Computed values

According to r2SCAN meta-GGA, Ag₂GeF₆ (No. 14) has a F a-axis RMS displacement at 298 K of 0.203 Å, a root-mean-square displacement of fluorine atoms along b at 298 K of 0.215 Å and an rms displacement of F along c at 298 K of 0.211 Å.
According to r²SCAN with spin–orbit coupling, electron carriers in K₂NiAs₂ (No. 63) (remark: The undoped crystal's own electrons and holes change the coefficient by 10 μV/K or more up to 10¹⁸ per cm³ at 300 K, up to 10¹⁹ at 600 K and up to 10²⁰ at 900 K, and the second set's often at heavier doping and lower temperature too. Those values hang on the gap, and on giving electrons and holes the same relaxation time. r2SCAN usually makes a gap too narrow. HSE06 gives these bands a gap of 1.41 eV) has a highest power factor normalised by the relaxation time at room temperature with a Seebeck coefficient of magnitude no less than 100 microvolts per K of 16 ×10¹⁰ W/(m K² s).
According to r²SCAN+U and HSE06, Cu₂NiO₄ (No. 88) has a highest infrared-active longitudinal optical mode frequency of 708 cm^-1.
At the r²SCAN+rVV10 level, ZnSnSb2 (I-42d) (remark: may be too low, without LO-TO splitting) shows a highest phonon frequency ω_max of 205 cm^-1.
At the r2SCAN meta-GGA level, FeGa₃ (No. 136) shows a dE_g/dT due to thermal expansion at room temperature of 0.06 meV/K, a zero-point lattice expansion (ZPLE) contribution to the band gap ZPR of 10 meV and an implicit (lattice dilation) shift of E_g at room temperature from its static-lattice value of 23 meV.
At the HSE06 with spin–orbit coupling level, holes in the valence band of KTlCl₄ (No. 88) (remark: The holes are so heavy that they may hop rather than move in bands, which the calculation assumes) shows a S (600 K, doping 1e+18 cm⁻³) of 811 μV/K, a S (600 K, doping 1e+19 cm⁻³) of 612 μV/K, a S (600 K, doping 1e+20 cm⁻³) of 414 μV/K and a S (600 K, doping 1e+21 cm⁻³) of 218 μV/K.
At the r²SCAN+rVV10 and r²SCAN level, Mg₃Al₂Se₆ (No. 146) (remark: signs depend on the cell's orientation) shows a d11 of -1.8 pC/N, a d14 of 0.9 pC/N, a d15 of -10.4 pC/N, a d22 of 0.2 pC/N, a d31 of -3.5 pC/N and a d33 of 4.7 pC/N.
At the r2SCAN meta-GGA level, La₂RhIn₈ (No. 123) (remark: without LO-TO splitting) shows a maximum zone-center phonon frequency (no LO-TO splitting) of 174 cm^-1.
According to r²SCAN+rVV10, SrIn₂Se₂S₂ (No. 66) has an average vibrational frequency of the strontium atoms of 100 cm^-1, an average vibrational frequency of the indium atoms of 125 cm^-1, an average vibrational frequency of the selenium atoms of 139 cm^-1 and an average vibrational frequency of the sulfur atoms of 227 cm^-1.
At the r²SCAN+U level, In2CrF6 (P-1) shows a closest Cr–F contact distance of 1.95 Å and a closest In–F contact distance of 2.09 Å.
According to PBEsol+U, Sr₄TiRuO₈ (No. 65) has a highest infrared-active longitudinal optical mode frequency of 747 cm^-1.
According to r²SCAN+U, ZnCo2O4 (Fd-3m) (at 300 K) has a wavenumber below which modes carry 50% of the heat in a polycrystal with 100 nm grains of 139 cm^-1 and a wavenumber below which modes carry 90% of the heat in a polycrystal with 100 nm grains of 335 cm^-1.